First-principles data

H_O (one H on an O site) in amorphous Ga-Sn-Zn oxide with Ga:Sn:Zn = 1:2:4, mean over sites; r2SCAN (remark: a learned potential made the glass; not checked against measurements); lowest elementary-step barrier for H leaving a metal to become a hydroxyl, charge +1: 1.35 eV; ΔE‡ of the lowest-barrier H hop among metals, defect charge +1: 1.49 eV